DFT results

Ba2ScTaS6 (R-3) was studied in HSE06, where its computed band gap equals 1.5 eV.